DFT results

* As$_{2}$CoMn$_{2}$Rh (Pm): DFT-PBE formation energy -0.29 eV/atom
* Nb$_{5}$Sn (Cmmm): DFT (r2SCAN) formation energy -0.13 eV/atom
* CuRh$_{8}$ (I4/mmm): AM05 (remark: doubtful: it includes the strain energy of another functional's geometry) formation energy 0.07 eV/atom
* ordered W$_{0.5}$Mo$_{0.5}$N (P-6m2): DFT (LDA) (remark: doubtful: it includes the strain energy of another functional's geometry) formation energy -0.66 eV/atom
* Co$_{3}$Hf$_{2}$Y (P4/mmm): MACE-MPA-0 (machine-learned potential) formation energy -0.33 eV/atom
* H$_{6}$Na$_{3}$Re (Fm-3m): PET-OMat-S (machine-learned potential) formation energy -0.04 eV/atom
* CCo$_{3}$Li (Pm-3m): DFT (LDA) (remark: doubtful: it includes the strain energy of another functional's geometry) formation energy 0.01 eV/atom
* Bi$_{2}$Cs$_{2}$Pt (Cmcm): DFT (r2SCAN) formation energy -0.49 eV/atom
* Cu2ZnTiS2Se2 (P1): DFT-PBEsol formation energy -0.66 eV/atom
* CMo$_{2}$ (P-31m): DFT (r2SCAN) formation energy -0.15 eV/atom; vs measured: CMo2 (β, hexagonal, P63/mmc): formation enthalpy -46 kJ/mol (298 K)
* C22I14 (C2/m): SCAN+rVV10 (remark: doubtful: it includes the strain energy of another functional's geometry) formation energy 0.38 eV/atom
* Cl$_{4}$Cs$_{2}$F$_{2}$Ti (C2/m): PET-MAD-S 1.6 (machine-learned potential) formation energy -2.63 eV/atom
* L21 GaIr$_{2}$Mn: hybrid DFT (HSE06) (remark: doubtful: it includes the strain energy of another functional's geometry) formation energy -0.58 eV/atom
* Au$_{4}$EuSn$_{4}$Sr (P4mm): SevenNet-l3i5 (machine-learned potential) formation energy -0.56 eV/atom
* Au$_{2}$BaSi (P6$_{3}$/mmc): DFT (r2SCAN) formation energy -0.49 eV/atom
* MnPd$_{6}$Ta (P-6m2): hybrid DFT (HSE06) (remark: doubtful: it includes the strain energy of another functional's geometry) formation energy -0.59 eV/atom
* Sr2ZrTaO6 (I4/m): DFT (r2SCAN) formation energy -3.35 eV/atom
* HfPTi (P-62m): rMS-RPBEl formation energy -1.10 eV/atom
* ordered Ga$_{1.75}$Al$_{0.25}$PBi (R3m): DFT-PBEsol formation energy -0.05 eV/atom
* HgIr$_{3}$V$_{2}$ (P4/mmm): PET-OMAD-S (machine-learned potential) formation energy -0.26 eV/atom
* ordered MoSe$_{0.25}$Te$_{1.75}$ (Pm): rev-vdW-DF2 formation energy -0.30 eV/atom
* Co$_{3}$Ge$_{2}$Ni$_{3}$Si$_{4}$ (Pm): MACE-MPA-0 (machine-learned potential) formation energy -0.34 eV/atom
* NiSb$_{2}$U (P4/nmm): BEEF-vdW (remark: not the ground state) formation energy -0.41 eV/atom
* Hf2Ti4AgSb (Pm): DFT (r2SCAN) formation energy -0.17 eV/atom